DFT results

| crystal | symmetry | system | functional | remark | DOS within ~0.4 eV of E<sub>F</sub> [states/eV per atom] |
|---|---|---|---|---|---|
| Ni<sub>3</sub>B | Pnma | at p = 12 GPa | GGA-PBEsol | - | 0.829 |
| Sr<sub>3</sub>Co<sub>2</sub>S<sub>5</sub>Cl<sub>2</sub> | I4/mmm | - | revTPSS | doubtful | 0.528 |